Calculated properties

compound; symmetry; case; functional; minimum Zn–As interatomic distance in charge state -1 [Å]; distance of the Zn atom from the lattice site, charge -1 [Å]
Ga7AlAs8; F-43m; Zn on Al's site, an ordered alloy; HSE06; 2.44; 0.00